- a free-standing (011) film of 8 cation layers cut from monoclinic (P21/c) HfO2, with 2 H2O taken up on each face per 37 Å² cell: r2SCAN+rVV10 (remark: not checked against measurements) surface stress along the 5.09 Å cell edge (tensile positive) -1.42 N/m, in-plane surface stress normal to the 5.09 Å lattice vector (positive = tensile) 0.04 N/m, magnitude of the surface shear stress along the 5.09 Å cell edge 0.79 N/m